{"formula": "InGaZnO4 (IGZO)", "sg": "P2/m, No. 10", "case": "Sn–vacancy defect pair (Sn(Ga)–Vac(Ga)), Ga and Zn ordered in rows, charge -2, atom: Zn with 5 O at 1.97 to 2.08 Å, 3.1 Å from the defect", "xc": "r²SCAN ΔSCF", "remark": "such values missed their lab check, which had only other elements", "Zn 2p core-level shift (CLS) referenced to the ideal bulk crystal [eV]": -1.07, "initial-state contribution to the Zn 2p core-level shift relative to the perfect crystal [eV]": -1.05, "final-state term of the Zn 2p CLS (referenced to the defect-free bulk) [eV]": -0.02}